First-principles data

| Compound | Space group | Case | lab value | Theory | Remark | Result |
|---|---|---|---|---|---|---|
| CoPd2Au6Cd9 | C2/m, no. 12 | double counting: fixed, bands: r2scan, kelvin: 600 | - | r2SCAN+DMFT at 600 K with a fixed double counting, paramagnetic | - | paramagnet's gap by DMFT 0.0 eV; paramagnet's largest lasting local moment along one axis by DMFT 0.70 μB; largest instantaneous local moment along one axis by DMFT 1.32 μB |
| Mg4VO5 | R-3m, no. 166 | pair: Mg V | - | a learned potential, in random cells that it relaxed and DFT didn't | - | ordering energy by a learned potential, in cells that it relaxed and DFT didn't 3 meV per atom |
| Na4CdNiO3 | P4/mmm, no. 123 | - | - | r2SCAN meta-GGA | - | density 3.88 g/cm³; energy above competing phases 137 meV/atom; cohesive energy 3.15 eV/atom; states at Fermi level 0.20 per eV per atom |
| Fe2Co5Ga | P4/mmm, no. 123 | - | - | r2SCAN meta-GGA | - | formation energy -0.2 eV per atom |
| VNiSi2 | Pbam | - | - | r2SCAN meta-GGA | the magnetic order is undecided | largest atomic moment 0.70 μB; magnetisation 0.00 T; size of the spin polarisation at Fermi level 0.00 %; lead of parallel spins over the best other order -2 meV per magnetic atom |
| Cu3NbTe4 | P3m1, no. 156 | - | - | r2SCAN+rVV10 | - | volume 24 Å³ per atom |
| MgBeAl2O4F2 | Pnma, no. 62 | - | - | r2SCAN meta-GGA | - | volume 9 Å³ per atom |
| BaLaYHfO6 | P21, no. 4 | - | - | HSE06 hybrid DFT | - | theoretical band gap 6.0 eV |
| Zr3Ti3Cr6Ge5Si (20-21) surface | P-62m, no. 189 | - | - | r2SCAN meta-GGA | - | surface energy 2.2 J/m² |
| Fe16Al4Ge3O32 | P1, no. 1 | - | - | r2SCAN meta-GGA | - | largest atomic moment 3.71 μB; magnetisation 1.26 T; lead of parallel spins over the best other order -59 meV per magnetic atom |
| AgGaSn2Bi4 | Cm, no. 8 | - | - | r2SCAN+rVV10 | - | formation energy 0.0 eV per atom |
| Cu2Ge2MoTe5 | P2/c, no. 13 | - | - | r2SCAN+rVV10 | - | density 6.34 g/cm³; energy above competing phases 162 meV/atom; cohesive energy 3.49 eV/atom; states at Fermi level 0.24 per eV per atom |
| MoO3(SeO2)(NO2) | I4cm, no. 108 | - | - | r2SCAN+rVV10 | - | volume 15 Å³ per atom |
| GeS2 | C2, no. 5 | - | GeS2 (orthorhombic, Fdd2): density 3.01 g/cm³ | HSE06 hybrid DFT | - | theoretical least direct gap 3.82 eV; density 1.40 g/cm³ |
| NiTeO3 | Pnma, no. 62 | - | - | r2SCAN+U+rVV10 | - | volume 12 Å³ per atom |
| ZrNiAg2 | P-1 | - | - | r2SCAN meta-GGA | - | volume 17 Å³ per atom |
| Ir5O8 | P21/c | - | - | the learned potential PET-MAD, at its own relaxed structure and not DFT's | - | volume in a learned potential, at its own relaxed structure 11.19 Å³ per atom; formation energy in a learned potential, at its own relaxed structures -0.612 eV per atom; energy above rivals in a learned potential, at its own relaxed structures 262 meV per atom |
| MnCo3H | I4mm | - | - | r2SCAN meta-GGA | - | density 8.04 g/cm³; energy above competing phases 152 meV/atom; cohesive energy 3.89 eV/atom; states at Fermi level 0.65 per eV per atom |
| Fe9Ti3O16 | P1, no. 1 | - | - | r2SCAN+U | - | largest atomic moment 3.94 μB; magnetisation 1.06 T; lead of parallel spins over the best other order -60 meV per magnetic atom |
| Mg3O2S | C2/m, no. 12 | - | - | r2SCAN+rVV10 | - | volume 14 Å³ per atom |
| Zn3PtO5 | Pmma, no. 51 | - | - | r2SCAN meta-GGA | - | net magnetic moment 0.0 μB per atom |
| PtVSbS6 | P21/m, no. 11 | - | - | r2SCAN+rVV10 | - | density 5.07 g/cm³; energy above competing phases 17 meV/atom; cohesive energy 4.17 eV/atom |
| La2V5Sb3 | R3m, no. 160 | - | - | r2SCAN+rVV10 | - | net magnetic moment 0.0 μB per atom |
| MnGaB | Cmmm | - | - | r2SCAN meta-GGA | - | theoretical band gap 0.0 eV |